Crystal  Space group  System  Functional  Remark  Result
PtLi₂H₄  I4/mmm  -  HSE06+BSE  -  refractive index at λ = 589 nm from the Bethe–Salpeter equation 2.508
NiPt₇  Fm3̄m  -  EAM (force field)  -  polycrystalline shear modulus in the Voigt-Reuss-Hill approximation 73.69 GPa; Hill-averaged Young's modulus 203.3 GPa; elastic stiffness coefficient c11 349.8 GPa; elastic stiffness coefficient c12 247.6 GPa; elastic stiffness coefficient c44 94.14 GPa; ν (Hill average) 0.380
Al₃MoSc₂  R3̄m  -  HSE06  -  elastic stiffness coefficient c33 243.2 GPa; elastic stiffness coefficient c44 82.37 GPa; ν (Hill average) 0.227; v_L (polycrystal) 7.290 km s⁻¹; aggregate shear-wave velocity V_S 4.331 km s⁻¹; θ_D from elastic constants 544.8 K
Ga₃La  Pmmn  -  SOGGA  -  V/N 20.5 Å³/atom
Sr2Sc3InO8  Cm  +2.25% biaxial strain in the (100) plane, other dimensions held  HSE06  without LO-TO splitting  highest-frequency Γ mode without LO–TO splitting 621 cm⁻¹
SnCa₂Se₂S  Imm2  biaxially strained by +2.25% in the (001) plane, cell otherwise fixed  TPSSh  -  computed bandgap 1.89 eV
LaIrH6  R-3m  -  MACE-MPA-0 (machine-learned potential)  -  E_form -0.58 eV atom⁻¹
Ba₄PI₄Br  C2/m  +0.8% (100) biaxial strain  HSE06  -  computed lowest direct bandgap 2.431 eV
Rh₅V₃  Amm2  -  r²SCAN+SOC  -  V/N 13.4 Å³/atom
MnLiCsTe₂  I4̄m2  -  HSE06  not the ground state  net magnetization 1.00 μB/atom
BaHSI  P63mc  -  r2SCAN  -  V/N 34.1 Å³/atom
LaSrO₄  Cm  -  HSE06  -  lowest q = 0 optical phonon frequency ν_opt (minus sign if imaginary) -237.8 cm⁻¹